DFT results

harmonic transition-state theory on RPBE//rev-vdW-DF2 gives the reaction Ru(CH2CHCHCH2)(CO)3* → Ru(CH2CHCHCH2)(CO)2* + CO* on Ru(0001) a lg(k_fwd/s⁻¹) at 200 °C of 7.0, a lg(k_fwd/s⁻¹) at 300 °C of 8.3, a lg(k_fwd/s⁻¹) at 400 °C of 9.1, a log10(k_rev/s⁻¹) at 300 °C, per site at unit coverages of 4.0 and a log10 of the reactive sticking coefficient at 300 °C of 0.0.